Task: estimate the GFN1-xTB (tight binding) result for anatase (titanium(IV) oxide) (uniaxial strain ∥ [110]: +1.5%).
Answer: energy difference ΔE with respect to the unstrained lattice 1.319 meV atom⁻¹ and uniaxial stress (+ tensile, − compressive) 2.768 GPa

Q: What does DFT (PBEsol) give for InIrRhTi (F$\bar{4}$3m)?
A: The DOS within ~0.2 eV of E$_F$ is 0.942 states/eV per atom and the ⟨v$_F$⟩ is 2.542 10⁵ m/s.